crystal & space group & system & method & result \\
\hline
tetragonal Ta2MoGa & P4/mmm, #123 & aluminum replacing gallium, 1 in 8 & r2SCAN meta-GGA & substitution energy 0.03 eV \\
Pt5Pd2Zn & C2/m & neutral Pt vacancy (next to 4 Pd, 6 Pt and 2 Zn), 32-atom cell, from the pure elements & r2SCAN meta-GGA & formation energy 1.49 eV \\